{"compound": "Cu2HgSnS2Te2", "space_group": "Fmm2, No. 42", "method": "HISS", "remark": "doubtful", "theoretical band gap [eV]": 0.77}
{"compound": "Ba-Au compound BaAu", "space_group": "P63/mmc, No. 194", "method": "LDA", "theoretical band gap [eV]": 0.00}
{"compound": "Nb-Fe-Ni-In compound NbFeNiIn", "space_group": "Imm2, No. 44", "method": "LDA", "theoretical band gap [eV]": 0.00}
{"compound": "B7N4P3", "space_group": "I-4m2", "system": "at 3 GPa", "method": "HSE06", "theoretical band gap [eV]": 1.59}
{"compound": "V2Pd", "space_group": "Fmmm", "method": "HSE06", "theoretical band gap [eV]": 0.00}
{"compound": "K4HClBr2", "space_group": "P2/m, No. 10", "system": "(001)-plane biaxial strain: +1.5%", "method": "M06-SX", "theoretical band gap [eV]": 4.95}
{"compound": "ZnSiN2", "space_group": "R-3m", "system": "+0.5% uniaxial strain along [0001]", "method": "HSE06", "theoretical band gap [eV]": 3.70}
{"compound": "AgCuZnGeTe4", "space_group": "I-4", "system": "-1.5% biaxial strain in the (001) plane", "method": "HSE06", "remark": "doubtful", "theoretical band gap [eV]": 0.44}
{"compound": "MgIn2GeO6", "space_group": "R3", "method": "HSE06", "theoretical band gap [eV]": 3.77}
{"compound": "Sn2SiC", "space_group": "P3m1", "method": "rSCAN", "theoretical band gap [eV]": 0.00}
{"compound": "sodium manganese antimonide (NaMnSb)", "space_group": "P4/nmm, No. 129", "system": "-0.5% [100] uniaxial strain", "method": "PBEsol+DMFT", "theoretical band gap [eV]": 1.21}
{"compound": "Rb3CdH5", "space_group": "I4/mcm", "method": "HISS", "theoretical band gap [eV]": 4.57}
{"compound": "wurtzite ZnSe", "space_group": "P63mc, No. 186", "method": "PBEsol", "theoretical band gap [eV]": 1.28, "expt.": "band gap 2.8 eV (wurtzite)"}
{"compound": "Cd-Pt-Ni-Zn compound CdPtNiZn", "space_group": "I-4m2, No. 119", "method": "HSE06", "theoretical band gap [eV]": 0.00}
{"compound": "wurtzite ZnS", "space_group": "P63mc, No. 186", "system": "(10-10)-plane biaxial strain: +1%", "method": "vdW-DF2", "theoretical band gap [eV]": 1.48, "expt.": "unstrained ZnS (2H, P63mc): band gap 3.91 eV (2 K, gap at Gamma)"}
{"compound": "ZrPt2Se5Te", "space_group": "Cm, No. 8", "method": "DSH+SOC", "theoretical band gap [eV]": 0.67}